First-principles data

Task: estimate the r2SCAN+rVV10 result for the reaction SiH2(NEt2)2 → SiH(NEt2)2* + H* (SiH2(NEt2)2 = bis(diethylamino)silane) at a full inhibitor layer of aniline (bound by aniline → C6H6N* + ½ H2; 1.9 per nm²), less one molecule per cell, on bare ruthenium(0001) (supercell area of 1.57 nm²) (remark: not checked against measurements; from a constrained structure, not a true saddle).
Answer: transition-state energy relative to the separated reactants -3.86 eV

Q: What does HSE06-D3(BJ)//r2SCAN+rVV10 give for the reaction N-H* + Hf(NMe2)4 → N-Hf(NMe2)3* + HNMe2 (Hf(NMe2)4 = tetrakis(dimethylamido)hafnium) at a full inhibitor layer of dichlorodimethylsilane (bound by SiMe2Cl2 + H* → SiC2H6Cl* + HCl; 2.6 per nm²), less one molecule per cell, on amorphous Si3N4 with 4.3×10¹⁴ cm⁻² NH2 and 4.3×10¹⁴ cm⁻² NH (supercell area of 1.16 nm²) (remark: not checked against measurements; its edge-sharing tetrahedra may be unusually reactive; one patch of a glass that a learned potential made; the slab has a lower form)?
A: The transition-state energy relative to the separated reactants is 0.10 eV, the activation barrier from the adsorbed state is 1.07 eV, the transition-state energy difference between the inhibited and uninhibited surfaces (inhibited − uninhibited, each at its best site) is 1.03 eV, the reaction energy from the separated reactants to the adsorbed products is -1.08 eV and the ΔE, separated reactants → separated products is -0.76 eV.

Q: What does HSE06-D3(BJ)//r2SCAN+rVV10 give for the reaction Mo(CO)6 → Mo(CO)5* + CO at a full inhibitor layer of methanethiol (bound by MeSH + OH* → CH3S* + H2O; 4.5 per nm²) on amorphous Al2O3 with 7.2 OH per nm² (1.11 nm² cell) (remark: not checked against measurements; from a constrained structure, not a true saddle; one patch of a glass that a learned potential made; the slab has a lower form)?
A: The transition-state energy relative to the separated reactants is 2.18 eV and the activation barrier from the adsorbed state is 2.97 eV.

Q: What does rev-vdW-DF2//r2SCAN+rVV10 give for the reaction [S]* + Ta(NMe2)5 → NMe2* + [S]Ta(NMe2)4* (Ta(NMe2)5 = pentakis(dimethylamido)tantalum) at a full inhibitor layer of butanethiol (bound by BuSH → C4H9* + S* + ½ H2; 2.7 per nm²), less one molecule per cell, on bare W(110) (1.48 nm² cell) (remark: not checked against measurements; from a constrained structure, not a true saddle)?
A: The transition-state energy relative to the separated reactants is 0.02 eV and the activation barrier from the adsorbed state is 1.11 eV.

Q: What does r2SCAN on r2SCAN+rVV10 geometries give for the reaction Si-O + H2 → Si-H + H-O of one molecule with one Si-O bond in a-SiO2 (for one representative 1.63 Å Si–O bond, attacked Si coordinated by 4 O, leaving O by 2 Si, Si–O–Si angle 128°) (remark: barely checked against measurements; a learned potential made the glass; probably about 0.2 eV too low, to judge by coupled cluster on molecules)?
A: The E_TS (vs. free gas + empty glass) is 2.62 eV and the E_act with respect to the molecule's most favorable state next to the bond is 2.67 eV.

Q: What does rev-vdW-DF2//r2SCAN+rVV10 give for the reaction [C5H9O2]* + Ru(tmm)(CO)3 → [C5H9O2]Ru(tmm)(CO)2* + CO (Ru(tmm)(CO)3 = tricarbonyl(trimethylenemethane)ruthenium) at a full inhibitor layer of pivalic acid (bound by tBuCOOH → C5H9O2* + ½ H2; 3.4 per nm²) on bare copper(111) (supercell area of 1.48 nm²) (remark: not checked against measurements; a higher saddle may lie on the way; an unconfirmed saddle)?
A: The transition-state energy relative to the separated reactants is 2.62 eV and the activation barrier from the adsorbed state is 3.02 eV.

Task: estimate the optB88-vdW//r2SCAN+rVV10 result for the reaction O-H* + Hf(NMe2)4 → O-Hf(NMe2)3* + HNMe2 (Hf(NMe2)4 = tetrakis(dimethylamido)hafnium) at a full inhibitor layer of bis(dimethylamino)dimethylsilane (bound by SiMe2(NMe2)2 + H* → SiC4H12N* + C2H7N; 1.4 per nm²), less one molecule per cell, on Cu2O(100) surface bearing 5.6 bridging OH groups per nm², representing the native oxide of copper (supercell area of 1.43 nm²) (remark: not checked against measurements; an unconfirmed saddle).
Answer: transition-state energy relative to the separated reactants -1.49 eV and activation barrier from the adsorbed state 0.11 eV

Q: What does optB88-vdW//r2SCAN+rVV10 give for the reaction MoCl5 → MoCl4* + Cl* at a full inhibitor layer of bis(dimethylamino)dimethylsilane (bound by SiMe2(NMe2)2 → SiC4H12N* + C2H6N*; 1.1 per nm²) on clean TiN (100) facet (supercell area of 1.78 nm²) (remark: not checked against measurements; from a constrained structure, not a true saddle; other bonds change too)?
A: The transition-state energy relative to the separated reactants is -4.04 eV, the activation barrier from the adsorbed state is -0.14 eV and the transition-state energy difference between the inhibited and uninhibited surfaces (inhibited − uninhibited, each at its best site) is 1.03 eV.

Q: What does PBE0-D3(BJ) on r2SCAN+rVV10 geometries give for the reaction Si-H + HF → Si-F + H2 of one molecule with one Si-H bond in Si52N56H16 supercell representing Si-rich amorphous SiN:H with 13 at% H (at one 1.47 Å Si–H bond selected for a low transition-state energy, attacked Si coordinated by 1 H and 3 N, leaving H by 1 Si) (remark: barely checked against measurements; the glass is a bond-switching model; probably about 0.2 eV too low, to judge by coupled cluster on molecules; the highest of 2 saddles; the H passes by way of another atom)?
A: The E_TS (vs. free gas + empty glass) is 1.06 eV and the E_act with respect to the molecule's most favorable state next to the bond is 0.10 eV.

Task: estimate the HSE06-D3(BJ)//r2SCAN+rVV10 result for the reaction O-H* + Ru(EtCp)2 → O-Ru(EtCp)* + EtCpH (Ru(EtCp)2 = bis(ethylcyclopentadienyl)ruthenium) at a full inhibitor layer of butanethiol (bound by BuSH + OH* → C4H9S* + H2O; 3.3 per nm²), less one molecule per cell, on amorphous HfO2 surface bearing 6.7 OH groups per nm² (supercell area of 1.19 nm²) (remark: not checked against measurements; a lower path may exist; one patch of a glass that a learned potential made).
Answer: transition-state energy relative to the separated reactants 1.32 eV, activation barrier from the adsorbed state 2.47 eV and transition-state energy difference between the inhibited and uninhibited surfaces (inhibited − uninhibited, each at its best site) 0.59 eV

Q: What does rev-vdW-DF2 on r2SCAN+rVV10 geometries give for the reaction Si-O + HBr → Si-Br + H-O of one molecule with one Si-O bond in glassy phosphosilicate network of composition Si32P4O74 with 0.125 P atoms per Si (for one representative 1.61 Å Si–O bond, attacked Si coordinated by 4 O, leaving O by 2 Si, Si–O–Si angle 158°) (remark: barely checked against measurements; the glass is a bond-switching model; probably about 0.2 eV too low, to judge by coupled cluster on molecules)?
A: The E_TS (vs. free gas + empty glass) is 1.84 eV and the E_act with respect to the molecule's most favorable state next to the bond is 1.93 eV.